Calculated properties

Li₄O₄S₂ [P-42m, No. 111] by the learned potential PET-MAD -> energy above the crystal of the most stable alternative structure found, with both relaxed and evaluated by a machine-learned potential -23 meV/atom